First-principles data

crystal  case  theory  remark  shortest nonbonded C···O distance between adsorbate C and surface O [Å]  largest change in C-F bond length on adsorption [Å]
CF2 adsorbed on AlN(0001), with OH on three in four of the top Al atoms and H2O on the rest  coverage 1.00 per nm², intact  r2SCAN+rVV10  the slab has an unscreened polarization field; the surface is metastable, as it has a lower form; at best metastable, as a reacted form is lower in r2SCAN+rVV10  2.24  0.014